{"formula": "an O vacancy with added NH near the interface of amorphous La2O3 on amorphous SiO2", "case": "0.5 Å into the amorphous La2O3 from interface 1", "xc": "TASK", "remark": "one site in one model; a metastable level in HSE06; the passivant doesn't stay bonded at the defect; includes a wider rearrangement of the stack; its depth differs with its charge; the same calculation in HSE06 missed its lab check", "transition level above valence band of amorphous La2O3 (-1/-2) [eV]": 2.53}